Simulation summary

Zn₂BeO₃ (Imm2, #44), Znᵢ; r2SCAN with HSE06 band edges (remark: further charges may be stable); double donor level (+1/+2) above E_v 3.42 eV; double donor level (+1/+2) below E_c 0.15 eV
ZnAlPSe (R3m, #160), Se_P, in the growth that favours it most; r2SCAN with HSE06 band edges; defect formation energy with E_F halfway between the VBM and CBM 0.11 eV
ZnBeO₂ (I4̄2d, #122), (1 0 1)-oriented surface, terminated by half a layer of O, with Zn beneath, from the bulk band edges; DFT (r2SCAN); CBM depth below vacuum 2.71 eV
Ag₂AlBS₄ (I4̄, #82), (1 1 0)-oriented surface, S-terminated, with AgAl beneath, from the bulk band edges; DFT (r2SCAN); CBM depth below vacuum 3.48 eV
Aurivillius-phase Bi₂W₂O₉ (Pbcn, #60), Pb_Bi; r2SCAN with HSE06 band edges; E_ZPL (electron capture, initial charge 0) 2.56 eV; lattice reorganization energy λ (e⁻ capture, initial q = 0) 0.90 eV; average phonon energy ⟨ħω⟩ for electron trapping at a defect of charge 0 61 meV; classical electron capture barrier ΔE_b (initial charge 0) 0.77 eV; PL peak position for radiative electron capture by the 0 charge state 1.66 eV; FWHM at 300 K of the luminescence from electron capture by a centre of charge 0 0.61 eV
stannite CuZn₂GaS₄, Mg_Cu; r2SCAN with HSE06 band edges; donor level (0/+1) above E_v 2.60 eV; donor level (0/+1) below E_c 0.03 eV
trigonal LaF₃, vacancy-mediated La self-diffusion, ion charge: 3, path: the easiest; HSE06 on a learned potential's paths; diffusion barrier 2.17 eV
1T-ZrS₂, V_Zr; hybrid DFT (HSE06); transition level (0/+2) above E_v 0.20 eV; transition level (0/+2) below E_c 1.47 eV; transition level (−2/0) above E_v 1.20 eV; transition level (−2/0) below E_c 0.47 eV
corundum (Al₂O₃), nearest-neighbor Mg_Al–Cuᵢ pair; hybrid DFT (HSE06) (remark: the host may rearrange around Mg_Al–Cu_i(-2); Mg_Al–Cu_i can rearrange into a lower defect; the host may rearrange around Cu_i(-1)); binding energy E_b for Mg_Al⁻¹ + Cuᵢ⁻¹ → (Mg_Al-Cuᵢ)⁻² (isolated defects minus complex) -0.09 eV
Ba3Al3As5 (R-3c), As vacancy, site 18e at 0.63 0 0.25, in the growth that favours it most; r2SCAN+rVV10 with HSE06 band edges (remark: further charges may be stable); defect formation energy with E_F halfway between the VBM and CBM 1.41 eV
LaErS3 (P21/m), (100) surface, ending in S over Er (out of ErS), S (out of ErS) and LaS, from the bulk band edges; DFT (r2SCAN) (remark: 4f levels left out); CBM depth below vacuum 4.45 eV
monoclinic NiP₂, (2 0 1̄)-oriented surface, P-terminated, with Ni beneath; DFT (r2SCAN); E_vac − E_F 4.96 eV
CsNbB2O6 (Pmn21), Si on B's site; r2SCAN with HSE06 band edges; number of unpaired electrons in the +1 charge state 0.00; number of unpaired electrons in the 0 charge state 1; number of unpaired electrons in the -1 charge state 0.00
ullmannite-type BiIrS, V_S; r2SCAN with HSE06 band edges (remark: further charges may be stable); acceptor level (−1/0) above E_v 1.18 eV; acceptor level (−1/0) below E_c 0.22 eV
RuSn₂ (I4/mcm, #140), (1 0 0)-oriented surface, Sn-terminated, with Ru beneath; DFT (r2SCAN); surface energy γ 1.16 J/m²
YCoSn (Pnma, #62), (1 0 1)-oriented surface, YSn-terminated, with Y, Co and Sn beneath; DFT (r2SCAN); out-of-plane displacement of outer tin atoms (positive away from the slab centre) 0.02 angstrom; out-of-plane displacement of outer yttrium atoms (positive away from the slab centre) -0.12 angstrom
CaAg₂O₄ (I4₁/a, #88), Caᵢ; r2SCAN with HSE06 band edges (remark: further charges may be stable); double donor level (+1/+2) above E_v 1.27 eV; double donor level (+1/+2) below E_c 1.21 eV; donor level (0/+1) above E_v 1.77 eV; donor level (0/+1) below E_c 0.71 eV
Na₃InCl₆ (P3̄1c, #163), (101̄1)-oriented surface, Cl-terminated, with Na beneath, from the bulk band edges; hybrid DFT (HSE06); E_vac − E_VBM 8.18 eV
Bi₂RhSe₄Br (C2/m, #12); r2SCAN+rVV10; monolayer electron affinity 4.12 eV; monolayer thickness between outermost atomic centers 3.01 angstrom; basal spacing of the crystal 4.46 angstrom; closest atomic contact between neighboring layers 3.26 angstrom
quartz (SiO₂) (P3₂21, #154), nearest-neighbor P_Si–V_O pair; hybrid DFT (HSE06) (remark: P_Si–v_O(+3) may not be converged; the host may rearrange around P_Si–v_O(+2)); triple donor level (+2/+3) above E_v 0.98 eV; triple donor level (+2/+3) below E_c 6.81 eV
Mg5Si2O8F2 (P21/c), (10-2) surface, ending in F over Mg, from the bulk band edges; DFT (r2SCAN); E_vac − E_VBM 6.69 eV
TiMo2AlC2 (P63/mmc), (10-10) surface, ending in 0.5 Al (out of TiAl) over Mo (out of MoC), C (out of MoC), TiAl0.5 (out of TiAl) and MoC; DFT (r2SCAN); out-of-plane displacement of outer aluminum atoms (positive away from the slab centre) -0.15 angstrom
Nb4AlC3 (P63/mmc), dilute Co solute; DFT (r2SCAN) (remark: it replaces Al; with a chemical potential of -0.49 eV for the replaced atom); solution energy referenced to the solute's elemental chemical potential 0.68 eV
3C-SiC (F4̄3m, #216), nearest-neighbor C_Si–V_Si pair; hybrid DFT (HSE06) (remark: C_Si–v_Si can rearrange into a lower defect; v_Si can rearrange into a lower defect); binding energy E_b for Fermi level in the middle of the gap (isolated defects minus complex) 0.46 eV; binding energy E_b for Fermi level at the conduction band minimum (isolated defects minus complex) 0.34 eV; binding energy E_b for neutral pair from neutral constituents (isolated defects minus complex) 0.46 eV
BaSb₂F₈ (C2/m, #12), (1 0 0)-oriented surface, F-terminated, with Sb beneath, from the bulk band edges; r2SCAN+rVV10; E_vac − E_VBM 7.72 eV
YSc₃O₆ (Ia3̄, #206), (1 1 0)-oriented surface, O-terminated, with ScO, O and 2 Y beneath, from the bulk band edges; DFT (r2SCAN); E_vac − E_VBM 5.21 eV
MgMo₃S₄ (P1̄, #2), V_Mo, site 2i at 0.46 0.1 0.77; r2SCAN with HSE06 band edges (remark: further charges may be stable); acceptor level (−1/0) above E_v 0.83 eV; acceptor level (−1/0) below E_c 1.06 eV; double acceptor level (−2/−1) above E_v 1.46 eV; double acceptor level (−2/−1) below E_c 0.43 eV; triple acceptor level (−3/−2) above E_v 1.89 eV; triple acceptor level (−3/−2) below E_c 0.00 eV
Cu2Al2TeSe3 (C2), (001) surface, ending in Cu over Te, from the bulk band edges; DFT (r2SCAN); CBM depth below vacuum 3.65 eV
Sr₂InTaO₆ (C2/m, #12), Pm_Sr; r2SCAN with HSE06 band edges; number of unpaired non-4f electrons (q = +1) 0.00; number of unpaired non-4f electrons (q = 0) 1; number of unpaired non-4f electrons (q = -1) 0.00
Hf₃O₃N₂ (Cm, #8); DFT (r2SCAN); mean atomic volume 13.9 Å^3/atom
Ba2BiSbO6 (R-3), Sn on Bi's site; DD-RSH-CAM; transition level (−1/+1) above E_v 2.51 eV; transition level (−1/+1) below E_c 1.03 eV
CsPrS2 (R-3m), S vacancy, in the growth that favours it most; r2SCAN+rVV10 with HSE06 band edges (remark: further charges may be stable); formation energy at the VBM for charge state +2 -3.56 eV; formation energy at the VBM for charge state +1 -1.58 eV